First-principles data

hybrid DFT (HSE06) gives rubidium incorporated on the cesium sublattice (Rb_Cs) in PdKCsH4 (I-4m2, no. 119) (1 in 4) a calculated maximum bandgap in the neighbourhood of the Fermi energy of 3.657 eV and a calculated occupied-unoccupied gap of 3.657 eV.
BEEF-vdW gives the CuPd3 (0001) surface (P63/mmc, no. 194) (6.7 Å film) an E_surf of 1.28 J/m².